Calculations on the etch step (*O)3SiF + H2O(g) → (*O)2SiF(OH) + *OH (H2O breaking the Si-O back bond) on α-cristobalite SiO₂(101) surface with a coverage of 4.9 F/nm² (supercell cross-section 1.63 nm²) with RPBE//r2SCAN+rVV10 (remark: not checked against measurements) yield a reactant adsorption energy (negative if bound) of 0.05 eV, a product energy minus the sum of the isolated reactant energies of 0.96 eV and a net energy change from non-interacting reactants to product at the preferred site among those tested of 0.27 eV.
Calculations on the etch step (*Si)2(*SiBr)SiBr + Br2(g) → (*Si)(*SiBr)SiBr2 + *SiBr (Br2 breaking the Si-Si back bond) on (2×1)-reconstructed Si(100) carrying one Br on every dimer atom (1.18 nm^2 surface supercell) with HSE06-D3(BJ)//r2SCAN+rVV10 (remark: not checked against measurements) yield an adsorption energy before reaction (negative if bound) of -0.28 eV and a reaction energy with the separated reactants as the zero of energy of -0.17 eV.
With r2SCAN+rVV10, we obtain for the reaction B2H6(g) → BH3* + BH3(g) (dissociative adsorption) at the two atoms of one dimer (bare Ge and bare Ge) on otherwise hydrogen-terminated Si(001) 2x1 surface whose outermost substrate layer is Ge (periodic surface cell, 2.36 nm²) (remark: not checked against measurements) an adsorption energy before reaction (negative if bound) of -0.34 eV and an energy change on going from the separated reactants to the separated products of 0.52 eV.